According to r²SCAN, orthorhombic Pb2OClF (#67) has a Vzz at the Pb nucleus of -38.7 ×10²¹ V/m², an asymmetry parameter of the electric field gradient at Pb of 0.78, a Vzz at the O nucleus of 0.72 ×10²¹ V/m², an asymmetry parameter of the electric field gradient at O of 0.47, a magnitude of the O quadrupole coupling constant of 0.444 MHz and a highest pure quadrupole resonance frequency of oxygen of 0.128 MHz. According to HSE06, hexagonal SnCaBa (#189) has a theoretical electronic band gap Eg with SOC included of 0.00 eV. At the r²SCAN level, tetragonal BiAu4Ag4 (#139) shows an ε2 at 0.5 eV excluding the intraband (Drude) term of 79, an ε2 at 0.75 eV excluding the intraband (Drude) term of 46, an ε2 at 1 eV excluding the intraband (Drude) term of 36, an ε2 at 1.25 eV excluding the intraband (Drude) term of 32, an ε2 at 1.5 eV excluding the intraband (Drude) term of 30 and an ε2 at 2 eV excluding the intraband (Drude) term of 17. According to r2SCAN+rVV10, orthorhombic TaLiRb2Se4 (#70) has a hull distance of 25 meV per atom, a cohesion energy of 4.08 eV atom⁻¹, a density ρ of 4.43 g/cm3 and a heat of formation with spin-orbit effects included of -1.280 eV atom⁻¹. According to r²SCAN, monoclinic AuCa3Si3 (#12) has a C_abs/V of a small sphere in water (400–700 nm) of 13 μm²/μm³ and a C_abs/V of a small sphere in water (700–1350 nm) of 6.5 μm²/μm³. At the r2SCAN+rVV10 level, orthorhombic MnNiRb2Se4 (#70) shows a Vzz at the Rb nucleus of 2.25 ×10²¹ V/m², an asymmetry parameter of the electric field gradient at Rb of 0.12, a magnitude of the Rb quadrupole coupling constant of 7.27 MHz, a highest pure quadrupole resonance frequency of rubidium of 3.64 MHz, a Vzz at the Ni nucleus of 1.81 ×10²¹ V/m² and an asymmetry parameter of the electric field gradient at Ni of 0.31. According to r2SCAN+U, orthorhombic ferrous tantalate (#60) has an occupation n_3d per Fe atom of 6.1, an occupied Fe 3d band centre relative to the VBM of -3.35 eV, an occupation n_5d per Ta atom of 2.3, an occupied Ta 5d band centre relative to the VBM of -5.63 eV, an occupation n_2p per O atom of 4.9 and an occupied O 2p band centre relative to the VBM of -4.45 eV. According to r²SCAN, tetragonal Ir3MnLa2Si4 (#115) has a d ln M/d ln V of 1.00 and a bulk modulus −V(∂P/∂V) of 146 GPa.